Computed values

A neutral P vacancy (site 1 of 4) in InAl4P4Sb in R3m (40-atom cell, from the pure elements) was studied in r2SCAN+D3(BJ)-ATM, where its defect formation energy equals 2.8 eV. A neutral Ir vacancy (next to 4 Co, 3 Ir and 5 Ni) in Ir2Co5Ni3 in Cm (30-atom cell, from the pure elements) was studied in DFT-r2SCAN, where its defect formation energy equals 1.6 eV. A neutral vacancy on the Se sublattice (5-fold site) in CaLa2Se4 in P2/m (28-atom supercell, referenced to the pure elements) was studied in MACE-MPA-0+D3(BJ) (machine-learned potential), where its defect formation energy equals 4.2 eV. A neutral Pd-on-Ru antisite in RuPt4Pd3 in I4/mmm (32-atom cell, from the pure elements) was studied in DFT-PBEsol, where its defect formation energy equals -0.4 eV. A neutral Sb interstitial in Ti5In2Sb in I4/mmm (32-atom cell, from the pure elements) was studied in DFT-r2SCAN, where its defect formation energy equals 3.8 eV. Within r2SCAN+D3(BJ)-ATM, a neutral vacancy on the Ag sublattice (12-fold site) in Ag5MgZn in P4/mmm (28-atom supercell, referenced to the pure elements) is found to have a defect formation energy of 0.9 eV. Neutral Sb on the In site (site 3 of 5) in ordered InP0.4Sb0.6 in Cm (40-atom supercell, referenced to the pure elements) was studied in AM05 (remark: doubtful: it includes the strain energy of another functional's geometry), where its defect formation energy equals 1.3 eV. Within DFT-HSE06, neutral Cu on the Pt site (site 1 of 4) in Cu3Pt2 in Pm (30-atom simulation cell, Cu-rich chemical potentials) (remark: doubtful: it includes the strain energy of another functional's geometry) is found to have a defect formation energy of -0.3 eV. Neutral Bi on the Fe site in Ba3BiFe2O9 in P-3m1 (30-atom supercell, referenced to the pure elements) was studied in DFT-r2SCAN, where its defect formation energy equals 1.5 eV. A neutral vacancy on the In sublattice (next to 3 As and 1 Sb) in ordered In0.75Ga0.25As0.75Sb0.25 in Pmm2 (32-atom supercell, referenced to the pure elements) was studied in DFT-HSE06, where its defect formation energy equals 2.5 eV. Within DFT-PBEsol, a neutral Sn vacancy (site 2 of 2) in Au4Hf2ZrSn4 in I-42m (33-atom cell, from the pure elements) is found to have a defect formation energy of 3.5 eV. Within r2SCAN+D4, neutral Mg on the Zn site in LaMg4Zn in Pmma (24-atom supercell, referenced to the pure elements) (remark: doubtful: it includes the strain energy of another functional's geometry) is found to have a defect formation energy of 0.8 eV.